Simulation summary

crystal, case, theory, remark, result
a-TiO2, "reaction Ti-O + H2 → Ti-H + H-O of one molecule with one Ti-O bond, before reaction, with the molecule by one 1.87 Å bond chosen for a low TS, which joins the attacked Ti (5 O neighbours) and the leaving O (3 Ti neighbours, at 101° and 124° to the bond)", r2SCAN+rVV10, a learned potential made the glass; other bonds change too, r(Ti_attacked–O_leaving) 1.91 Å; r(Ti_attacked–H_mol) for the molecule's attacking atom 2.30 Å; distance between the molecule's attacking and transferred hydrogen atoms 0.76 Å; distance between the leaving-group oxygen and the transferring hydrogen 2.04 Å
a-SrTiO3, "reaction Ti-O + H2O → Ti-OH + H-O of one molecule with one Ti-O bond, at one 1.87 Å bond picked as typical, with the attacked Ti bonded to 4 O, and the leaving O to 2 Ti and 2 Sr at angles of 89°, 91° and 136° to the bond, with the molecule beside it, before it reacts", r2SCAN+rVV10, a learned potential made the glass; other bonds change too, r(Ti_attacked–O_leaving) 1.90 Å; d(Ti–O) between the attacked atom and the O from the molecule 3.20 Å; internuclear distance r from the transferred H to the O of the attacking molecule 0.99 Å; distance between the leaving-group oxygen and the transferring hydrogen 1.68 Å
a-TiSi2O6, "reaction Ti-O + H2O → Ti-OH + H-O of one molecule with one Ti-O bond, at one 2.18 Å bond picked for a low transition state and for a low product, with the attacked Ti bonded to 6 O, and the leaving O to 3 Ti at angles of 92° and 98° to the bond, with the molecule beside it, before it reacts", r2SCAN+rVV10, a learned potential made the glass; other bonds change too, r(Ti_attacked–O_leaving) 3.46 Å; d(Ti–O) between the attacked atom and the O from the molecule 2.42 Å; internuclear distance r from the transferred H to the O of the attacking molecule 0.99 Å; distance between the leaving-group oxygen and the transferring hydrogen 2.52 Å